Simulation summary

[PBEsol] CdWN2 [P63/mmc]: minimum optical phonon frequency ω_min at the Γ point (imaginary modes negative) = 29.95 cm^-1